cubic Co (space group Fm$\bar{3}$m), Ar bound to a monovacancy, ferromagnetic state, Ar–Co coordination number 12 / r2SCAN on rescaled RPBE geometries (remark: not checked against measurements; the small cell strains the interstitial, raising its energy; this functional tends to overestimate metals' moments) / ZPE-uncorrected E$_{bind}$(Ar_i–vacancy) with attraction taken as positive: 5.01 eV / E$_{bind}$ of the Ar interstitial to the vacancy (positive if bound, ZPVE calculated with RPBE): 5.05 eV
cubic HfN (space group Fm$\bar{3}$m), bound Ar–vacancy pair, with the vacancy on the N site,, argon with 6 Hf and 12 N in its coordination shell / r2SCAN+rVV10 on rescaled r2SCAN geometries (remark: not checked against measurements; the small cell strains the interstitial, raising its energy) / ZPE-uncorrected E$_{bind}$(Ar_i–vacancy) with attraction taken as positive: 3.91 eV / Ar–vacancy binding energy (relative to interstitial Ar, positive for attraction, with r2SCAN ZPE correction): 3.93 eV
tetragonal Ru$_2$Al$_3$ (space group I4/mmm), bound Ar–vacancy pair, with the vacancy on the Ru site,, argon with 9 Al and 5 Ru in its coordination shell / PBEsol on rescaled r2SCAN geometries (remark: not checked against measurements; the small cell strains the interstitial, raising its energy) / ZPE-uncorrected E$_{bind}$(Ar_i–vacancy) with attraction taken as positive: 4.88 eV / Ar–vacancy binding energy (relative to interstitial Ar, positive for attraction, with r2SCAN ZPE correction): 4.90 eV